Computed values

| Formula | Case | Method | Remark | Result |
|---|---|---|---|---|
| amorphous SiO$_{2}$ surface bearing 4.1 OH groups per nm² | reaction O-H* + SiHCl3 → O-SiHCl2* + HCl (first ligand exchange), surface cell area 1.45 nm² | r²SCAN+rVV10 | this method missed its lab check on barriers; one patch of a glass that a learned potential made | activation barrier from the adsorbed state 0.93 eV; ΔE$_{TS}$ with reactants at infinite separation as reference 0.30 eV; energy barrier of the reverse surface reaction, from adsorbed products 0.95 eV; overall kinetic barrier for reaction and desorption (largest cumulative climb between any state and a later one) 0.93 eV |
| Si(111) with one H on each top Si atom | etch step (*Si)Ge(OH)3 + HF(g) + H2O(g) → *SiH + GeF(OH)3(g) + H2O(g) (HF breaking the last Ge-Si back bond, with H2O as the proton's relay), surface unit cell of 1.15 nm² | ωB97M-V//r²SCAN+rVV10 | r2SCAN+rVV10 missed its lab check on barriers | intrinsic activation energy (relative to the adsorbed reactant) 2.58 eV; saddle-point energy relative to the separated reactants 1.52 eV; transition-state energy relative to the adsorbed products 2.29 eV |